Calculated properties

Q: What does HSE06 give for Pb substituting for Sn (next to 3 Ge and 1 Sn) in Sn2Ge3 (space group Cm) (1 in 12)?
A: The density of states within about 0.4 eV of the Fermi energy is 0.038 states/eV per atom.

Task: estimate the rSCAN result for Co2 Si2 Zr1 (space group I4/mmm, No. 139).
Answer: density of states within about 0.4 eV of the Fermi energy 0.510 states/eV per atom

Q: What does BLYP give for tin carbide (space group R-3m, No. 166)?
A: The density of states within about 0.4 eV of the Fermi energy is 0.103 states/eV per atom.

Q: What does HSE06 give for Al1 Pd1 Rh1 Zn1 (space group P4mm, No. 99)?
A: The density of states within about 0.4 eV of the Fermi energy is 0.229 states/eV per atom.

Task: estimate the PBEsol result for LaTi3O7 (space group P21/m) (remark: doubtful: the average over energy may be far from the value at the Fermi level itself, and can even change the other way).
Answer: density of states within about 0.4 eV of the Fermi energy 0.281 states/eV per atom

Q: What does HSE06 give for a calcium-on-hafnium substitution in Hf1 Ni2 Si2 (space group I4/mmm, No. 139) (1 out of 5)?
A: The density of states within about 0.4 eV of the Fermi energy is 0.380 states/eV per atom.

Task: estimate the PBEsol result for a manganese-on-aluminum substitution in 211 MAX phase Ta2AlC (12.5% Mn doping).
Answer: density of states within about 0.4 eV of the Fermi energy 0.375 states/eV per atom, near-E_F spin polarization 0.31 %, net spin magnetisation per cell 3.028 μ_B and highest spin moment of any atom 3.136 μ_B

Task: estimate the r2SCAN result for Cl substituting for O (next to 1 Cu) in Ba2CuO3 (space group Immm) (1 in 15).
Answer: density of states within about 0.4 eV of the Fermi energy 0.170 states/eV per atom

Q: What does HSE06 give for Co1 In2 Zr6 (space group P-62m, No. 189)?
A: The density of states within about 0.4 eV of the Fermi energy is 0.875 states/eV per atom.

Task: estimate the vdW-DF-cx result for Pd5Si (space group Cmcm).
Answer: density of states within about 0.4 eV of the Fermi energy 0.700 states/eV per atom

Task: estimate the r2SCAN+D3(BJ) result for a neutral tellurium-on-titanium antisite defect in Hf2 Te6 Ti1 (space group R-3, No. 148) (periodic cell with 36 atoms).
Answer: density of states within about 0.4 eV of the Fermi energy 0.328 states/eV per atom

Q: What does r2SCAN give for a neutral hafnium-on-rhodium antisite defect in Ga1 Hf1 Rh4 Zn2 (space group P4/mmm, No. 123) (periodic cell with 32 atoms)?
A: The density of states within about 0.4 eV of the Fermi energy is 0.275 states/eV per atom.

Task: estimate the r2SCAN result for a sodium-on-rubidium substitution in rubidium copper trifluoride (space group Cmmm, No. 65) (1 out of 6).
Answer: density of states within about 0.4 eV of the Fermi energy 0.304 states/eV per atom

Task: estimate the MS0 result for Ta10IrPd (space group P-1).
Answer: density of states within about 0.4 eV of the Fermi energy 0.645 states/eV per atom

Q: What does PBEsol give for a neutral boron monovacancy in B1 Mg1 (space group R-3m, No. 166) (periodic cell with 52 atoms)?
A: The density of states within about 0.4 eV of the Fermi energy is 0.206 states/eV per atom.

Task: estimate the PBEsol result for a neutral tin monovacancy in Pd5 Si1 Sn1 (space group P4/mmm, No. 123) (periodic cell with 28 atoms).
Answer: density of states within about 0.4 eV of the Fermi energy 0.425 states/eV per atom

Q: What does r2SCAN+D3(BJ)-ATM+SOC give for Zr2Sn (space group P4/nmm)?
A: The density of states within about 0.4 eV of the Fermi energy is 0.771 states/eV per atom.

Q: What does rMS-RPBEl give for a gadolinium-on-yttrium substitution in tetragonal yttrium disilicide (1 out of 10)?
A: The density of states within about 0.4 eV of the Fermi energy is 0.425 states/eV per atom, the near-E_F spin polarization is -1.73 %, the net spin magnetisation per cell is 6.948 μ_B and the highest spin moment of any atom is 6.838 μ_B.

Task: estimate the r2SCAN result for Ba2CdReO6 (space group Fm-3m).
Answer: density of states within about 0.4 eV of the Fermi energy 0.356 states/eV per atom, near-E_F spin polarization 91.61 % and highest spin moment of any atom 0.553 μ_B

Task: estimate the PBEsol result for Cu2 La1 Ni1 (space group P63/mmc, No. 194).
Answer: density of states within about 0.4 eV of the Fermi energy 0.719 states/eV per atom

Q: What does revTPSS give for a hafnium-on-scandium substitution (12-fold site) in Sb2 Sc6 Zn1 (space group P-62m, No. 189) (16.7% Hf doping)?
A: The density of states within about 0.4 eV of the Fermi energy is 1.201 states/eV per atom.

Q: What does HSEsol give for Ca2PtGe3 (space group P6/mmm)?
A: The density of states within about 0.4 eV of the Fermi energy is 0.202 states/eV per atom.

Q: What does PBEsol give for a neutral native gallium interstitial in Al1 Ca4 Ga2 (space group R-3m, No. 166) (periodic cell with 28 atoms)?
A: The density of states within about 0.4 eV of the Fermi energy is 0.600 states/eV per atom.

Task: estimate the LDA result for Cr4SnSe8 (space group R-3m).
Answer: density of states within about 0.4 eV of the Fermi energy 0.509 states/eV per atom, near-E_F spin polarization 81.17 % and highest spin moment of any atom 3.142 μ_B